Sc2Pt4AlGe in Amm2, no. 38, Ni atom occupying a Pt lattice site (next to 1 Al, 2 Ge, 4 Pt and 4 Sc), 1 out of 12 / SOGGA / density of states within about 0.4 eV of the Fermi level 0.326 states/eV per atom
FeSbSe in P21/c, no. 14, (010) slab, thickness t = 12.1 Å / HSE / ionization energy 4.83 eV
Ti3Mo2Al in P4/mmm, no. 123, neutral N interstitial defect, 24 atoms per supercell, pure elements as reference / vdW-DF3-opt1 (remark: doubtful: it includes the strain energy of another functional's geometry) / defect formation energy -2.34 eV
Pd in Fm-3m, no. 225, Re substitutional, 12.5% Re doping / r²SCAN / density of states within about 0.4 eV of the Fermi level 1.167 states/eV per atom / spin polarisation near the Fermi level 6.06 % / largest spin moment on one atom 1.261 μB
In2PN in Pmc21 / r²SCAN / volume 20.2 Å³/atom
LaZn2GaGe in Imm2, no. 44, (010) slab, thickness t = 8.6 Å / EV93 / calculated band gap 0.00 eV
CrTiWN3 in P3m1, no. 156, neutral Cr on the W site, 24-atom supercell / r²SCAN (remark: doubtful) / spin polarisation near the Fermi level 34.69 % / largest spin moment on one atom 2.336 μB
MgNiO3 in Pnma, no. 62, (100) slab, thickness t = 5.1 Å / GGA-PBEsol / electron affinity 5.67 eV
GaSn2Sb in I-42d, no. 122, (110) slab, thickness t = 11.2 Å / HSEsol (remark: doubtful: it includes the strain energy of another functional's geometry) / surface energy 0.69 J/m2
Pt4Cu3Sn in I4/mmm, no. 139, (100) slab, thickness t = 4.0 Å / GGA-PBEsol / density of states within about 0.2 eV of the Fermi level 0.602 states/eV per atom
BaMg2S3 in Immm, no. 71, (010) slab, thickness t = 7.7 Å / r²SCAN / calculated band gap 1.95 eV
Si4C3Ge in Pmn21 / r²SCAN / volume 12.5 Å³/atom
Cd6HgSe7 in R3m, no. 160, Zn atom occupying a Cd lattice site (site 4 of 6), 1 out of 18 / vdW-DF2 (remark: doubtful: it includes the strain energy of another functional's geometry) / substitution energy -0.18 eV
Au3Ag2In in Pmmn, no. 59 / r²SCAN / lattice constant a 4.852 Å / lattice constant b 8.673 Å / lattice constant c 5.143 Å / density 14.14 g/cm³ / mean distance to the nearest neighbour 2.883 Å / shortest distance between two atoms 2.880 Å
Ta2RuFe3 in P63/mmc, no. 194, neutral vacant Fe site, 36 atoms per supercell, pure elements as reference / PET-OMat-S (machine-learned potential) / defect formation energy 1.88 eV
ZrFeOs2B2 in Cmmm, no. 65 / WC / net moment 0.22 μB/atom
IrRh2CoAl4 in R-3m, no. 166, (10-10) slab, thickness t = 4.8 Å / r2SCAN+rVV10 / calculated band gap 0.00 eV
KLiS in P4/nmm, (100) surface, 12.8 Å film / HSE / calculated band gap 3.34 eV
In2GaP2Sb in Imm2, Si substituting for Ga, 1 in 5 / HSE (remark: doubtful) / substitution energy 1.74 eV
In3Al3PSb5 in P3m1, no. 156, neutral P on the Al site (site 2 of 3), 36-atom supercell / GGA-PBEsol / calculated gap between filled and empty levels 0.000 eV
CsErS2 in R-3m, no. 166 / GGA-PBEsol / volume 27.7 Å³/atom
YSeF in P63/mmc, (11-20) surface, 9.9 Å film / HSE / calculated smallest direct gap 3.154 eV
Cu2CdGeSeTe3 in Cm, no. 8, (010) slab, thickness t = 12.8 Å / HSE / calculated band gap 1.18 eV
CoCu4Al5 in C2/m, (100) surface, 5.0 Å film / r²SCAN / density of states within about 0.2 eV of the Fermi level 0.502 states/eV per atom
Ca2Pt3AlGe4 in P-4m2, no. 115, neutral vacant Pt site (4-fold site), 30 atoms per supercell, pure elements as reference / HSE (remark: doubtful: it includes the strain energy of another functional's geometry) / defect formation energy 2.23 eV
TaRuRhGe in I-4m2, no. 119, (100) slab, thickness t = 4.0 Å / GGA-PBEsol / surface energy 2.43 J/m2
L10 MnNi / GGA-PBEsol / density of states within about 0.4 eV of the Fermi level 0.795 states/eV per atom / spin polarisation near the Fermi level -43.05 % / largest spin moment on one atom 3.419 μB / magnetocrystalline anisotropy (positive for an easy axis) -0.003 meV/atom / magnetocrystalline anisotropy per volume (positive for an easy axis) -0.038 MJ/m³ / orbital moment of the most magnetic element 0.011 μB
LaZn3Si in I4mm, no. 107 / r2SCAN+SOC / density of states within about 0.2 eV of the Fermi level 0.259 states/eV per atom
Co2Ni2GeSi3 in Pm, no. 6, neutral Si on the Ge site, 32-atom supercell / HISS / density of states within about 0.4 eV of the Fermi level 0.178 states/eV per atom
MnIr5 in Cmmm, no. 65, (010) slab, thickness t = 5.7 Å / GGA-PBEsol / density of states within about 0.2 eV of the Fermi level 1.093 states/eV per atom / spin polarisation near the Fermi level 21.89 % / largest spin moment on one atom 2.273 μB
SrHOBr in P63mc, no. 186, (11-20) slab, thickness t = 6.2 Å / HISS / calculated band gap 5.97 eV
W3S4Te2 in Cm, no. 8, two-dimensional (2D) nanosheet, 1 ML / r²SCAN (remark: doubtful: it includes the strain energy of another functional's geometry) / energy of formation -0.59 eV/atom